Computed values

crystal, system, theory, remark, orders of magnitude by which uptake on Ru(0001) is faster than on SiO2 at 250 °C, orders of magnitude by which uptake on Ru(0001) is faster than on SiO2 at 400 °C, orders of magnitude by which uptake on Ru(0001) is faster than on SiO2 at 550 °C
clean ruthenium (0001) versus OH-terminated amorphous SiO2 (4.1 OH/nm²), "initial uptake of TiI4 with no inhibitor, precursor at 10 Pa", transition-state theory on optB88-vdW//r2SCAN+rVV10 (no better than guessing on published processes), "r2SCAN+rVV10 missed its lab check on sticking probabilities; first steps on ideal surfaces, not a film's selectivity; one patch of a glass that a learned potential made; the slab has a lower form; this approach missed its lab check on selectivity; uptake on Ru(0001) may be too high; uptake on SiO2 may be too low", 1.1, 2.1, 2.7